Computed values

According to optB88-vdW, the (110) surface plane of Ga4La9 (I4/m, #87) (film thickness 8.6 Å) has a workfunction of 3.20 eV.
According to rVV10, a (110) surface slab of In2Pd3Sb (roughly 12 angstroms thick, using the ordered phase's crystallographic axes, outermost indium atoms replaced by thallium) has a workfunction of 4.54 eV.
According to HSEsol+SOC, the (100) surface plane of NiPt2Ta (Pmmn, #59) (film thickness 6.6 Å) has a workfunction of 5.14 eV.
At the LDA level, the (100) surface plane of CuNiZr4 (I422, #97) (film thickness 6.5 Å) shows a workfunction of 3.45 eV.
According to BEEF-vdW, the (110) surface plane of Zn2Sr3Ba (P4mm, #99) (film thickness 11.1 Å) has a workfunction of 2.80 eV.
According to r²SCAN+SOC, the (10-11) surface plane of Rh3W (P63/mmc, #194) (film thickness 12.7 Å) has a workfunction of 4.63 eV.
According to r²SCAN+SOC, the (100) surface of YbCu2Si2 (I4/mmm) (5.9 Å film) (remark: doubtful) has a workfunction of 4.26 eV.
At the r2SCAN level, the (110) surface of ScZrRuAg (P4mm) (6.7 Å film) shows a workfunction of 3.93 eV.